Relaxed structures from a DFT study of interstitial O near the interface of SiO2 on Si(001)

They can include metastable forms and reference structures, such as a clean host or a free molecule. Learned potentials proposed many of the starting structures, and made any amorphous part.

A periodic cell (H6O87Si166, charge -2), relaxed in r2SCAN:
259
Lattice="12.1738 0 0 0 12.1738 0 -0.3008 0.1299 29.8115" pbc="T T T"
O 5.968 6.062 0.094
Si 9.349 11.247 0.106
O 3.804 1.388 0.197
Si 2.458 8.947 0.398
Si 2.253 0.923 0.534
O 10.411 10.088 0.47
Si 4.481 5.546 0.64
Si 11.725 7.674 0.632
Si 7.106 10.56 0.625
Si 5.282 1.918 0.692
Si 11.9 3.905 0.729
Si 7.456 6.608 0.67
Si 9.553 3.279 0.889
O 9.865 0.305 1.002
Si 2.315 10.979 1.673
Si 3.51 7.335 1.818
Si 6.105 0.076 1.919
Si 1.108 2.43 1.946
Si 7.196 8.581 1.927
Si 10.901 9.429 1.918
Si 8.404 4.956 2.035
Si 12.095 5.864 1.982
Si 4.814 3.729 2.07
Si 9.653 1.391 2.217
Si 4.163 11.557 3.142
Si 5.316 8.003 3.237
Si 0.508 10.412 3.159
Si 2.91 3.135 3.316
Si 1.757 6.636 3.259
Si 9.033 9.086 3.326
Si 7.796 0.683 3.432
Si 11.573 1.774 3.447
Si 6.634 4.274 3.415
Si 10.239 5.546 3.387
Si 1.114 8.543 4.542
Si 3.536 1.215 4.565
Si 5.978 6.173 4.641
Si 4.736 9.798 4.623
Si 10.864 3.669 4.694
Si 2.353 4.912 4.725
Si 8.431 10.953 4.667
Si 12.12 12.102 4.721
Si 7.19 2.468 4.795
Si 9.638 7.335 4.759
Si 1.772 0.604 6.023
Si 5.316 1.822 6.034
Si 4.189 5.523 6.044
Si 11.509 7.962 6.019
Si 2.917 9.149 5.975
Si 6.575 10.366 6.006
Si 10.255 11.544 6.042
Si 9.051 3.062 6.083
Si 0.507 4.298 6.051
Si 7.781 6.732 6.059
Si 9.662 1.213 7.396
Si 1.132 2.449 7.375
Si 4.761 3.67 7.39
Si 8.403 4.896 7.413
Si 12.085 6.128 7.395
Si 3.551 7.347 7.383
Si 7.172 8.56 7.403
Si 10.867 9.744 7.42
Si 2.348 10.958 7.384
Si 5.964 12.176 7.394
Si 7.815 0.623 8.731
Si 11.482 1.847 8.748
Si 10.242 5.517 8.743
Si 2.945 3.071 8.754
Si 6.582 4.263 8.774
Si 1.739 6.714 8.754
Si 5.368 7.932 8.78
Si 9.009 9.149 8.755
Si 0.522 10.385 8.759
Si 4.152 11.543 8.774
Si 3.554 1.234 10.101
Si 7.233 2.438 10.112
Si 10.872 3.691 10.097
Si 2.357 4.891 10.13
Si 9.582 7.31 10.11
Si 1.115 8.541 10.097
Si 8.412 10.987 10.112
Si -0.077 12.216 10.126
Si 5.957 6.088 10.151
Si 4.747 9.73 10.166
Si 5.399 1.817 11.438
Si 11.418 7.964 11.398
Si 1.74 0.662 11.492
Si 9.051 3.099 11.474
Si 0.525 4.29 11.464
Si 7.789 6.666 11.523
Si 2.911 9.078 11.519
Si 6.588 10.381 11.488
Si 10.241 11.637 11.459
Si 4.151 5.484 11.553
Si 12.038 6.153 12.729
Si 9.686 1.306 12.84
Si 4.824 3.606 12.82
Si 7.151 8.524 12.814
Si 10.815 9.776 12.761
Si 2.345 10.961 12.786
Si 1.177 2.505 12.873
Si 8.424 4.849 12.939
Si 5.978 12.204 12.854
Si 3.448 7.256 12.977
Si 8.983 9.181 14.117
Si 0.487 10.36 14.08
Si 7.831 0.738 14.169
Si 11.508 1.926 14.229
Si 3.086 2.946 14.204
Si 10.343 5.494 14.185
Si 5.341 7.935 14.213
Si 4.139 11.535 14.189
Si 6.57 4.19 14.296
Si 1.496 6.671 14.316
O 1.443 5.377 15.277
Si 9.744 7.407 15.437
Si 8.392 11.054 15.431
Si -0.074 12.171 15.436
Si 5.999 6.131 15.513
Si 1.045 8.611 15.556
Si 4.809 9.765 15.585
Si 3.627 1.162 15.689
Si 11.071 3.761 15.659
Si 7.198 2.377 15.775
Si 3.214 3.657 16.404
Si 7.977 6.567 16.648
Si 10.3 11.424 16.729
Si 1.819 0.123 16.826
Si 1.012 4.4 16.783
Si 2.85 9.363 16.832
Si 6.495 10.924 16.811
Si 9.002 3.545 16.863
Si 11.28 8.471 16.891
Si 5.57 1.036 17.025
O 8.39 5.054 17.118
Si 4.574 5.444 17.23
O 10.714 9.943 17.313
O 2.338 10.827 17.367
O 0.718 5.816 17.605
H 10.027 0.148 17.884
O 7.828 7.552 17.951
H 5.556 4.715 18.1
O 3.088 8.387 18.149
O 1.274 0.813 18.196
O 6.984 10.133 18.189
O 0.855 3.432 18.289
O 9.289 3.09 18.425
O 11.436 7.778 18.36
Si 4.191 7.299 18.665
Si 11.904 6.285 18.769
Si 7.06 8.652 18.836
O 10.573 5.38 18.893
Si 1.522 2.18 19.026
O 5.541 8.146 19.045
Si 4.561 1.398 19.189
O 3.149 2.235 19.287
Si 9.757 4.162 19.552
O 4.314 12.063 19.812
O 5.582 2.174 20.206
O 0.494 6.336 20.184
O 3.736 6.751 20.167
O 7.876 8.778 20.234
O 8.486 4.764 20.356
O 0.775 1.959 20.471
O 10.716 3.416 20.589
H 2.136 11.011 20.616
O 6.112 5.758 20.798
O 7.979 1.419 21.028
Si 3.469 11.415 21.049
H 2.447 7.937 21.14
O 8.759 11.117 21.149
O 10.591 0.861 21.152
Si 11.539 2.19 21.198
Si 4.742 6.378 21.392
Si 6.563 2.05 21.475
Si 7.35 4.965 21.462
Si 8.148 9.676 21.544
Si 9.107 0.434 21.635
Si 0.571 6.931 21.663
O 4.232 10.125 21.682
O 1.769 8.003 21.824
O 6.838 3.539 22.051
O 11.356 7.657 22.06
O 3.363 0.36 22.224
O 5.093 7.712 22.231
O 4.051 5.253 22.329
O 6.747 9.832 22.33
O 5.883 1.133 22.647
O 9.205 9.01 22.556
Si 5.254 9.278 22.584
O 0.762 5.656 22.651
O 7.839 5.857 22.734
O 11.789 2.609 22.752
Si 4.354 1.158 23.205
O 3.895 2.702 23.19
O 9.995 4.552 23.227
Si 10.422 8.222 23.23
O 9.007 0.566 23.256
Si 3.896 4.252 23.583
Si 11.023 3.487 23.869
Si 8.982 5.645 23.854
O 9.79 7.017 24.125
Si 1.078 5.302 24.181
O 11.306 9.145 24.238
O 4.991 9.449 24.191
O 2.482 4.541 24.301
O 11.279 0.213 24.459
Si 9.836 0.932 24.581
O 4.258 0.468 24.684
O 5.061 4.516 24.69
O 10.111 2.511 24.782
O -0.063 4.295 24.756
O 1.695 12 24.95
O 1.115 6.667 25.034
O 4.799 7.06 25.133
O 8.374 5.117 25.251
Si 5.434 8.515 25.439
O 7.062 8.489 25.597
Si 0.217 12.157 25.594
Si 3.088 12.282 25.743
Si 11.183 9.38 25.842
O 9.046 0.431 25.879
Si 4.948 5.628 25.86
O 9.589 9.432 26.101
O -0.236 10.753 26.307
O 0.31 1.321 26.549
Si 1.114 7.377 26.479
O 2.261 8.521 26.49
Si 8.07 9.259 26.614
O 2.905 1.395 26.723
Si 7.745 5.077 26.73
O 11.864 8.142 26.657
O 3.305 11.008 26.713
O 3.68 5.259 26.773
O 6.281 5.759 26.754
O 7.444 10.743 26.812
O 4.819 8.982 26.871
O 7.445 3.555 27.174
Si 3.321 9.482 27.244
Si 8.265 12.091 27.172
Si 1.552 1.929 27.445
O 1.747 3.55 27.601
O 1.385 6.21 27.591
O 7.256 1.035 27.739
O 8.735 5.869 27.747
Si 2.475 5.006 27.809
O 8.164 8.461 28.015
Si 7.272 2.514 28.392
O 9.31 11.729 28.352
Si 8.732 7.142 28.787
O 3.011 9.384 28.831
O 1.261 1.213 28.872
H -0.175 4.274 29.129
O 5.879 2.607 29.229
H 6.023 10.477 29.189
O 8.55 2.79 29.335
O 3.152 5.142 29.275
O 10.262 7.417 29.315
O 0.662 8.453 29.803

A periodic cell (H6O87Si166, charge -2), relaxed in r2SCAN:
259
Lattice="12.1738 0 0 0 12.1738 0 -0.3008 0.1299 29.8115" pbc="T T T"
O 5.974 6.078 0.081
Si 9.359 11.255 0.122
O 3.803 1.402 0.184
Si 2.454 8.953 0.412
Si 2.258 0.931 0.547
O 10.417 10.09 0.471
Si 4.49 5.565 0.644
Si 11.732 7.68 0.628
Si 7.115 10.58 0.634
Si 5.279 1.931 0.692
Si 11.906 3.911 0.727
Si 7.458 6.622 0.676
Si 9.555 3.291 0.877
O 9.894 0.32 0.996
Si 2.321 10.99 1.679
Si 3.521 7.35 1.826
Si 6.11 0.096 1.924
Si 1.121 2.446 1.947
Si 7.202 8.599 1.927
Si 10.914 9.431 1.921
Si 8.419 4.973 2.032
Si 12.112 5.872 1.973
Si 4.825 3.747 2.066
Si 9.665 1.412 2.207
Si 4.17 11.572 3.142
Si 5.328 8.02 3.238
Si 0.513 10.424 3.158
Si 2.922 3.151 3.309
Si 1.762 6.653 3.252
Si 9.042 9.1 3.323
Si 7.812 0.704 3.424
Si 11.582 1.8 3.443
Si 6.647 4.301 3.406
Si 10.258 5.56 3.378
Si 1.129 8.56 4.54
Si 3.55 1.236 4.559
Si 6.001 6.196 4.643
Si 4.756 9.816 4.629
Si 10.888 3.691 4.69
Si 2.371 4.931 4.72
Si 8.441 10.973 4.657
Si -0.043 12.124 4.713
Si 7.216 2.5 4.781
Si 9.659 7.352 4.75
Si 1.783 0.626 6.013
Si 5.342 1.855 6.011
Si 4.208 5.545 6.038
Si 11.528 7.984 6.016
Si 2.936 9.167 5.977
Si 6.597 10.381 6.01
Si 10.264 11.572 6.037
Si 9.073 3.087 6.078
Si 0.532 4.319 6.051
Si 7.811 6.744 6.061
Si 6.002 0.048 7.363
Si 9.677 1.241 7.396
Si 1.155 2.468 7.367
Si 4.789 3.695 7.372
Si 8.442 4.915 7.42
Si -0.063 6.151 7.389
Si 3.578 7.367 7.374
Si 7.208 8.572 7.402
Si 10.883 9.771 7.409
Si 2.37 10.985 7.366
Si 7.83 0.652 8.736
Si 11.503 1.871 8.741
Si 2.969 3.097 8.734
Si 1.761 6.741 8.742
Si 0.537 10.417 8.739
Si 4.187 11.612 8.72
Si 6.61 4.283 8.759
Si 10.286 5.531 8.754
Si 5.399 7.944 8.765
Si 9.044 9.162 8.762
Si -0.059 0.071 10.117
Si 3.58 1.272 10.094
Si 7.247 2.471 10.123
Si 10.916 3.703 10.115
Si 2.38 4.914 10.116
Si 5.995 6.098 10.148
Si 9.636 7.325 10.122
Si 1.128 8.574 10.075
Si 4.813 9.808 10.078
Si 8.442 11.009 10.1
Si 11.475 7.964 11.432
Si 2.969 9.209 11.383
Si 10.267 11.646 11.446
Si 1.763 0.697 11.483
Si 5.406 1.857 11.456
Si 9.081 3.111 11.474
Si 0.584 4.286 11.488
Si 4.17 5.504 11.536
Si 7.827 6.682 11.517
Si 6.619 10.4 11.466
Si 9.701 1.307 12.834
Si -0.054 6.136 12.771
Si 3.558 7.432 12.769
Si 7.187 8.544 12.801
Si 10.832 9.794 12.763
Si 2.35 10.995 12.756
Si 6.016 12.228 12.834
Si 1.205 2.495 12.924
Si 4.823 3.64 12.867
Si 8.472 4.871 12.932
Si 1.691 6.947 14.095
Si 8.996 9.208 14.123
Si 0.486 10.431 14.07
Si 4.179 11.493 14.132
Si 7.849 0.747 14.177
Si 11.51 1.917 14.244
Si 10.384 5.532 14.207
Si 5.373 7.946 14.181
Si 3.118 2.879 14.319
Si 6.606 4.212 14.287
O 2.335 5.898 15.165
Si 9.721 7.417 15.447
Si 8.384 11.065 15.45
Si 5.983 6.124 15.511
Si 1.011 8.669 15.508
Si -0.091 12.187 15.48
Si 4.802 9.742 15.57
Si 3.632 0.996 15.661
Si 10.961 3.731 15.652
Si 7.184 2.384 15.769
Si 2.722 4.511 15.93
Si 7.952 6.58 16.66
Si 2.841 9.302 16.799
Si 6.461 10.912 16.795
Si 10.278 11.431 16.756
Si 8.927 3.558 16.898
Si 11.257 8.484 16.874
Si 1.808 12.207 16.864
Si 5.575 1.027 17.025
Si 0.71 4.178 17.045
O 8.338 5.07 17.174
Si 4.53 5.387 17.21
O 10.718 9.954 17.331
O 2.354 10.75 17.397
O 0.51 5.691 17.637
H 10.016 0.141 17.926
O 7.831 7.589 17.946
H 5.299 4.372 17.988
O 3.071 8.277 18.084
O 6.917 10.148 18.199
O 1.309 0.672 18.287
O 9.279 3.099 18.444
O 0.857 3.236 18.379
O 11.436 7.805 18.355
Si 4.179 7.234 18.664
Si 11.797 6.316 18.826
Si 7.027 8.662 18.831
O 10.454 5.448 19.018
O 5.522 8.096 19.003
Si 1.562 2.005 19.14
Si 4.601 1.349 19.204
O 3.177 2.188 19.273
Si 9.727 4.137 19.61
O 4.332 12.024 19.823
O 5.599 2.147 20.217
O 0.48 6.346 20.182
O 3.724 6.715 20.169
O 7.828 8.792 20.234
O 10.793 3.381 20.534
O 8.452 4.643 20.451
O 0.809 1.857 20.571
H 2.141 10.99 20.605
O 6.091 5.717 20.803
O 7.988 1.453 21.072
H 2.44 7.944 21.141
O 8.71 11.131 21.149
Si 3.471 11.382 21.059
O 10.578 0.846 21.181
Si 11.543 2.155 21.239
Si 4.725 6.348 21.406
Si 6.549 2.033 21.516
Si 7.302 4.925 21.522
Si 8.121 9.68 21.548
Si 9.09 0.43 21.667
Si 0.564 6.933 21.675
O 4.221 10.088 21.682
O 1.758 8.012 21.819
O 6.758 3.519 22.124
O 11.345 7.652 22.056
O 3.355 0.336 22.221
O 5.086 7.688 22.225
O 4.025 5.231 22.338
O 6.731 9.814 22.352
O 9.204 9.016 22.527
O 0.765 5.654 22.649
Si 5.241 9.251 22.602
O 5.868 1.082 22.652
O 11.77 2.622 22.773
O 7.795 5.848 22.763
Si 4.34 1.129 23.218
O 3.895 2.677 23.181
O 9.968 4.557 23.219
Si 10.411 8.228 23.226
O 8.996 0.543 23.283
Si 3.878 4.224 23.596
Si 10.992 3.5 23.885
Si 8.961 5.649 23.868
O 9.768 7.025 24.11
Si 1.069 5.299 24.188
O 11.298 9.151 24.225
O 4.966 9.428 24.197
O 2.452 4.494 24.293
O 11.28 0.234 24.463
Si 9.829 0.93 24.605
O 4.247 0.446 24.69
O 5.041 4.5 24.694
O 10.08 2.518 24.784
O -0.097 4.32 24.761
O 1.135 6.667 25.027
O 1.689 11.994 24.958
O 4.8 7.045 25.124
O 8.376 5.119 25.266
Si 5.427 8.5 25.45
O 7.054 8.49 25.588
Si 0.213 12.162 25.605
Si 11.174 9.38 25.835
Si 3.079 12.272 25.761
O 9.049 0.428 25.9
Si 4.938 5.618 25.865
O 9.579 9.428 26.078
O -0.25 10.754 26.3
Si 1.113 7.375 26.48
O 2.257 8.519 26.495
O 0.31 1.325 26.555
O 11.858 8.136 26.632
Si 8.065 9.257 26.611
O 2.902 1.392 26.726
Si 7.739 5.071 26.748
O 3.305 10.996 26.719
O 3.659 5.26 26.76
O 6.273 5.752 26.752
O 7.441 10.741 26.805
O 4.813 8.965 26.877
O 7.434 3.545 27.16
Si 8.258 12.085 27.191
Si 3.318 9.473 27.26
Si 1.552 1.927 27.462
O 1.75 3.549 27.605
O 1.37 6.203 27.585
O 7.246 1.032 27.739
Si 2.469 5.008 27.819
O 8.727 5.864 27.757
O 8.165 8.454 28.002
Si 7.262 2.514 28.392
O 9.309 11.722 28.357
Si 8.736 7.145 28.797
O 3.015 9.381 28.841
O 1.261 1.205 28.878
H -0.167 4.277 29.126
O 5.866 2.614 29.214
H 6.045 10.507 29.187
O 8.541 2.799 29.324
O 3.159 5.166 29.27
O 10.27 7.426 29.301
O 0.666 8.46 29.783

A periodic cell (H6O87Si166), relaxed in r2SCAN:
259
Lattice="12.1738 0 0 0 12.1738 0 -0.3008 0.1299 29.8115" pbc="T T T"
O 5.987 6.076 0.1
Si 9.376 11.253 0.112
O 3.826 1.394 0.206
Si 2.475 8.954 0.405
Si 2.277 0.928 0.537
O 10.44 10.096 0.475
Si 4.498 5.557 0.636
Si 11.742 7.682 0.625
Si 7.132 10.571 0.63
Si 5.303 1.929 0.697
Si 11.928 3.914 0.723
Si 7.475 6.625 0.668
Si 9.579 3.292 0.886
O 9.896 0.312 1.006
Si 2.341 10.988 1.68
Si 3.537 7.347 1.822
Si 6.132 0.088 1.921
Si 1.136 2.442 1.942
Si 7.221 8.595 1.931
Si 10.928 9.437 1.919
Si 8.436 4.976 2.025
Si 12.125 5.874 1.973
Si 4.839 3.744 2.069
Si 9.681 1.403 2.212
Si 4.193 11.569 3.144
Si 5.344 8.018 3.24
Si 0.534 10.423 3.162
Si 2.937 3.148 3.312
Si 1.784 6.647 3.255
Si 9.06 9.103 3.325
Si 7.824 0.701 3.427
Si 11.603 1.79 3.44
Si 6.666 4.298 3.399
Si 10.272 5.564 3.375
Si 1.147 8.557 4.539
Si 3.564 1.23 4.559
Si 6.015 6.188 4.638
Si 4.773 9.814 4.627
Si 10.904 3.688 4.681
Si 2.387 4.926 4.719
Si 9.679 7.352 4.749
Si 8.465 10.974 4.661
Si -0.028 12.12 4.717
Si 7.231 2.502 4.776
Si 1.798 0.618 6.016
Si 5.356 1.862 6.004
Si 0.544 4.313 6.04
Si 4.224 5.538 6.037
Si 7.83 6.744 6.047
Si 11.545 7.98 6.014
Si 2.951 9.166 5.97
Si 6.62 10.385 6.003
Si 10.281 11.569 6.043
Si 9.095 3.083 6.064
Si 6.021 0.057 7.351
Si 9.695 1.246 7.393
Si 1.162 2.465 7.367
Si 4.794 3.689 7.386
Si 8.464 4.911 7.399
Si -0.048 6.142 7.382
Si 3.591 7.364 7.374
Si 7.239 8.572 7.392
Si 10.903 9.767 7.411
Si 2.378 10.975 7.379
Si 7.847 0.662 8.727
Si 11.516 1.867 8.746
Si 2.967 3.091 8.748
Si 6.639 4.28 8.739
Si 10.301 5.528 8.742
Si 1.774 6.733 8.742
Si 5.424 7.955 8.745
Si 4.209 11.623 8.707
Si 9.07 9.155 8.766
Si 0.549 10.397 8.761
Si 4.858 9.828 10.044
Si -0.053 0.06 10.118
Si 3.57 1.254 10.098
Si 7.246 2.474 10.119
Si 10.915 3.701 10.112
Si 2.378 4.913 10.121
Si 6.04 6.106 10.1
Si 9.681 7.313 10.126
Si 1.154 8.55 10.093
Si 8.471 11.02 10.085
Si 3.029 9.214 11.337
Si 6.654 10.425 11.443
Si 1.758 0.649 11.501
Si 5.394 1.862 11.451
Si 9.076 3.112 11.476
Si 0.574 4.278 11.499
Si 4.223 5.495 11.471
Si 7.86 6.686 11.497
Si 11.509 7.929 11.476
Si 10.283 11.637 11.458
Si 3.839 7.484 12.663
Si 6.008 0.06 12.822
Si 9.684 1.3 12.83
Si -0.109 6.074 12.844
Si 7.328 8.598 12.754
Si 10.882 9.785 12.773
Si 2.362 10.938 12.779
Si 1.172 2.468 12.909
Si 4.787 3.653 12.855
Si 8.422 4.863 12.931
O 2.702 7.348 13.816
Si 5.552 8.043 14.121
Si 9.065 9.234 14.136
Si 0.527 10.291 14.118
Si 4.161 11.552 14.13
Si 7.823 0.763 14.162
Si 11.487 1.877 14.243
Si 10.297 5.499 14.234
Si 3.023 3.021 14.298
Si 6.553 4.228 14.283
Si 1.431 6.623 14.526
Si 8.347 11.082 15.441
Si -0.114 12.109 15.447
Si 5.945 6.18 15.464
Si 9.687 7.415 15.478
Si 4.76 9.757 15.531
Si 3.581 1.101 15.618
Si 10.886 3.683 15.669
Si 2.421 4.818 15.706
Si 0.883 8.566 15.722
Si 7.12 2.393 15.755
Si 7.895 6.584 16.66
Si 1.777 0.098 16.811
Si 2.799 9.326 16.825
Si 6.407 10.915 16.781
Si 10.226 11.465 16.764
Si 8.85 3.545 16.908
Si 5.512 1.045 17.008
Si 0.608 4.274 17.021
Si 4.273 5.596 17.007
Si 11.114 8.519 17.026
O 8.27 5.064 17.142
O 2.369 10.828 17.313
O 10.551 9.993 17.421
O 0.309 5.762 17.631
H 4.833 4.385 17.684
H 10.001 0.265 17.866
O 7.802 7.608 17.927
O 1.268 0.756 18.212
O 3.054 8.427 18.188
O 6.863 10.152 18.179
O 0.932 3.335 18.317
O 9.182 3.087 18.447
O 11.249 7.835 18.5
Si 4.125 7.298 18.673
Si 7.003 8.673 18.831
Si 11.646 6.327 18.892
O 5.511 8.077 19.003
Si 1.555 2.067 19.098
O 10.314 5.447 19.051
Si 4.584 1.355 19.214
O 3.169 2.2 19.261
Si 9.633 4.107 19.633
O 4.307 12.029 19.812
O 3.689 6.694 20.141
O 5.605 2.142 20.2
O 0.398 6.296 20.197
O 7.82 8.81 20.214
O 0.776 1.902 20.508
O 10.748 3.364 20.5
O 8.365 4.578 20.486
H 2.121 10.989 20.583
O 6.043 5.708 20.815
O 7.986 1.491 21.1
H 2.395 7.936 21.097
O 8.661 11.153 21.127
Si 3.445 11.384 21.053
O 10.567 0.84 21.177
Si 11.519 2.159 21.217
Si 4.674 6.341 21.404
Si 6.525 2.028 21.526
Si 8.104 9.693 21.54
Si 7.232 4.907 21.56
Si 9.074 0.435 21.669
Si 0.529 6.915 21.68
O 4.204 10.098 21.678
O 1.713 8.008 21.773
O 11.314 7.63 22.069
O 3.316 0.341 22.209
O 6.674 3.509 22.165
O 5.026 7.69 22.209
O 3.971 5.229 22.338
O 6.712 9.788 22.341
O 9.206 9.049 22.509
O 5.836 1.05 22.629
Si 5.215 9.247 22.595
O 11.756 2.643 22.742
O 0.769 5.65 22.659
O 7.75 5.836 22.783
Si 4.314 1.119 23.209
O 3.881 2.67 23.179
O 9.961 4.585 23.201
Si 10.386 8.238 23.227
O 8.988 0.513 23.286
Si 3.856 4.216 23.597
Si 10.975 3.512 23.862
Si 8.941 5.656 23.865
O 9.714 7.05 24.109
Si 1.06 5.287 24.198
O 11.288 9.146 24.227
O 4.956 9.424 24.194
O 2.438 4.476 24.315
O 11.275 0.247 24.468
Si 9.819 0.934 24.597
O 4.234 0.434 24.68
O 10.053 2.525 24.746
O 5.029 4.5 24.686
O -0.116 4.314 24.757
O 1.127 6.654 25.041
O 1.679 11.998 24.96
O 4.805 7.043 25.128
O 8.386 5.108 25.27
Si 5.425 8.502 25.447
O 7.052 8.495 25.594
Si 0.204 12.165 25.608
Si 11.172 9.38 25.836
Si 3.071 12.271 25.757
O 9.045 0.449 25.905
Si 4.94 5.613 25.86
O 9.578 9.433 26.086
O -0.256 10.756 26.302
Si 1.108 7.373 26.486
O 2.253 8.517 26.505
O 0.304 1.325 26.568
O 11.855 8.138 26.642
Si 8.064 9.263 26.61
O 2.903 1.394 26.723
Si 7.746 5.067 26.745
O 3.295 11.001 26.726
O 3.667 5.261 26.77
O 6.275 5.734 26.752
O 7.442 10.747 26.819
O 4.812 8.97 26.875
O 7.461 3.542 27.179
Si 8.265 12.089 27.19
Si 3.318 9.475 27.252
Si 1.554 1.93 27.454
O 1.749 3.55 27.617
O 1.374 6.208 27.603
O 7.26 1.026 27.775
Si 2.472 5.009 27.817
O 8.731 5.867 27.761
O 8.17 8.464 28.01
Si 7.289 2.514 28.405
O 9.324 11.722 28.355
Si 8.744 7.151 28.785
O 3.028 9.384 28.843
O 1.277 1.208 28.882
H -0.148 4.283 29.125
O 5.898 2.626 29.243
H 6.045 10.485 29.198
O 8.57 2.796 29.343
O 3.162 5.158 29.279
O 10.275 7.426 29.315
O 0.68 8.464 29.808
